Task: estimate the optB88-vdW result for a neutral H interstitial in AuIn2 (space group Fm-3m) (24-atom cell, In-rich) (remark: doubtful: it includes the strain energy of another functional's geometry).
Answer: defect formation enthalpy ΔH<sub>f</sub> 1.09 eV

Task: estimate the LDA result for a neutral tellurium vacancy (next to 3 Nb) in MoNbTe<sub>4</sub> (space group P-6m2) (24-atom cell, chemical potentials of the pure elements) (remark: doubtful: it includes the strain energy of another functional's geometry).
Answer: defect formation enthalpy ΔH<sub>f</sub> 2.24 eV

Q: What does PBE give for a neutral phosphorus-on-antimony antisite (site 2 of 2) in In<sub>4</sub>PAsSb<sub>2</sub> (space group R3m) (32-atom cell, chemical potentials of the pure elements) (remark: doubtful: it includes the strain energy of another functional's geometry)?
A: The defect formation enthalpy ΔH<sub>f</sub> is -0.55 eV.

Q: What does PBE give for a neutral tungsten vacancy (site 1 of 2) in ordered W<sub>0.75</sub>Mo<sub>0.25</sub>Si<sub>2</sub> (space group Pmmm) (24-atom cell, chemical potentials of the pure elements)?
A: The defect formation enthalpy ΔH<sub>f</sub> is 3.18 eV.